First-principles data

| Formula | Space group | Case | Theory | Remark | Result |
|---|---|---|---|---|---|
| Pt3Rh | Pm-3m, no. 221 | - | r²SCAN+SOC | doubtful | average Fermi velocity 2.945 10⁵ m/s |
| Ca3Al | P4/mmm, no. 123 | lattice parameters set to Ca3Mg values | DFT-HSE06 | - | average Fermi velocity 2.822 10⁵ m/s |
| LaAlSi | P-6m2, no. 187 | - | DFT-r2SCAN | doubtful | average Fermi velocity 4.507 10⁵ m/s |
| HfPt2Zn | P4/mmm, no. 123 | - | r²SCAN+SOC | doubtful | average Fermi velocity 4.522 10⁵ m/s |
| NiAu3 | P4/mmm, no. 123 | - | OFR2 | doubtful | average Fermi velocity 4.313 10⁵ m/s |
| Mn2AlGe | I4mm, no. 107 | under uniaxial strain of -1% in the [110] direction | DFT-r2SCAN | - | average Fermi velocity 2.125 10⁵ m/s; elastic strain energy 1.106 meV/atom; uniaxial tensile stress (negative in compression) -2.630 GPa |
| BiSbAs2 | R3m, no. 160 | - | r²SCAN+rVV10 | doubtful | average Fermi velocity 4.937 10⁵ m/s |
| MgLa | P4/nmm | - | mBEEF | doubtful | average Fermi velocity 4.037 10⁵ m/s |
| Zr2CuGe | P4/mmm, no. 123 | lattice parameters set to Ti2CuGe values | rSCAN | doubtful | average Fermi velocity 3.924 10⁵ m/s |
| trititanium aluminide | Pm-3m, no. 221 | lattice parameters set to Ti3In values | WC | doubtful | average Fermi velocity 1.525 10⁵ m/s |
| Zr2NiIn | P4/mmm, no. 123 | - | mBEEF | - | average Fermi velocity 3.122 10⁵ m/s |
| BaSrPt | I4mm, no. 107 | - | DFT-HSE06 | doubtful | average Fermi velocity 3.599 10⁵ m/s |
| Al3Sn | Pm-3m, no. 221 | - | DFT-PBEsol | doubtful | average Fermi velocity 10.44 10⁵ m/s |
| tin triphosphide | Pmm2, no. 25 | lattice parameters set to SnAs3 values | PBEsol+D3(BJ) | doubtful | average Fermi velocity 6.167 10⁵ m/s |
| zirconium dialuminide | P6/mmm, no. 191 | - | DFT-PBEsol | doubtful | average Fermi velocity 6.234 10⁵ m/s |
| AgZn3 | I4/mmm, no. 139 | - | DFT-r2SCAN | doubtful | average Fermi velocity 10.97 10⁵ m/s |
| Sc2ZrIn | Pmmm, no. 47 | - | WC | - | average Fermi velocity 2.328 10⁵ m/s |
| SrAg2In | F-43m, no. 216 | - | rSCAN | doubtful | average Fermi velocity 6.323 10⁵ m/s |
| IrAu3 | Pm-3m | - | DFT-HSE06 | - | average Fermi velocity 5.257 10⁵ m/s |
| ZnMg | R-3m, no. 166 | - | r²SCAN+D3(BJ)-ATM | doubtful | average Fermi velocity 9.141 10⁵ m/s |
| Bi2AsN | P4/mmm, no. 123 | - | DFT-r2SCAN | doubtful | average Fermi velocity 4.854 10⁵ m/s |
| YGaAl2 | P4/mmm, no. 123 | - | DFT-HSE06 | doubtful | average Fermi velocity 7.253 10⁵ m/s |
| L12 TiPd3 | - | +0.75% equibiaxial strain in (111) | DFT-r2SCAN | - | average Fermi velocity 2.229 10⁵ m/s; elastic strain energy 1.983 meV/atom; mean in-plane stress (negative in compression) 2.828 GPa |
| TaZr2 | I4/mmm, no. 139 | - | DFT (LDA) | doubtful | average Fermi velocity 2.705 10⁵ m/s |
| tin ditelluride | P-3m1, no. 164 | - | AM05 | doubtful | average Fermi velocity 7.129 10⁵ m/s |
| AgInTe2 | R-3m | on the lattice of AgBiTe2 | LDA (VWN) | - | average Fermi velocity 6.142 10⁵ m/s |
| Sc3Zr | Pm-3m, no. 221 | - | SOGGA | doubtful | average Fermi velocity 1.970 10⁵ m/s |
| W3Cr | Fm-3m | - | DFT-HSE06 | doubtful | average Fermi velocity 4.227 10⁵ m/s |
| Mg2ZnIn | Cmmm | on the lattice of Mg2AuIn | vdW-DF3-opt1 | doubtful | average Fermi velocity 9.763 10⁵ m/s |
| AuIn | I41/amd | - | DFT-HSE06 | doubtful | average Fermi velocity 12.15 10⁵ m/s |
| Pt2InZn | Pmmm | - | DFT (LDA) | doubtful | average Fermi velocity 8.909 10⁵ m/s |
| dhcp palladium | P6_3/mmc, no. 194 | - | WC | - | average Fermi velocity 2.364 10⁵ m/s; energy relative to fcc 12.94 meV/atom |